Simulation summary

V3CrIr4 (Cmmm, #65) by DFT (r2SCAN) => N(EF) 0.71 per eV per atom